Calculated properties

formula	symmetry	case	theory	real part of the refractive index at 1550 nm including spin-orbit effects (provided the direct gap exceeds the photon energy)	SOC-included birefringence at 1550 nm (if the photon energy is less than the direct gap)
Al₂SiTe	I4̄2d	gap: HSE06, wavelength: 1550, thickness: 500	r2SCAN with spin-orbit coupling, by independent particles and with the shift to HSE06's gap, at 1550 nm	3.11	0.021